When thermal MoSi₂ ALD on the Si termination of hexagonal MoSi₂(101̄1) with MoO₂Br₂ in the first half-cycle and SiH₂I₂ in the second (doses: 10 Pa for 2 s then 100 Pa for 10 s, with 5 s purges) is calculated with a mean-field microkinetic model on RPBE//rev-vdW-DF2 (worse than guessing on published processes) (remark: this model missed its lab check; some by-products' volatility is assumed; saturation is unsure, as dense layers rebuild the surface; no growth of MoSi2, with solid SiO2 favoured; that may be false, as this functional puts deposition too far uphill), the net Mo growth per cycle (100 °C) is 0.00 atoms/nm², the net Si growth per cycle (100 °C) is 0.00 atoms/nm², the net Mo growth per cycle (200 °C) is 0.00 atoms/nm², the net Si growth per cycle (200 °C) is 0.00 atoms/nm², the net Mo growth per cycle (300 °C) is 0.00 atoms/nm² and the net Si growth per cycle (300 °C) is 0.00 atoms/nm².

We ran a mean-field microkinetic model on optB88-vdW//rev-vdW-DF2 (worse than guessing on published processes) on thermal ALD of Mo on Mo(111) from MoO2Br2, then N2H4 (doses: 10 Pa for 2 s then 100 Pa for 10 s, with 5 s purges) (remark: this model missed its lab check; a real surface may go on oxidising; saturation is unsure, as dense layers rebuild the surface; no growth of Mo, with solid MoN favoured; that may be false, as this functional puts deposition too far uphill) and found that its net Mo growth per cycle (100 °C) is 0.00 atoms/nm².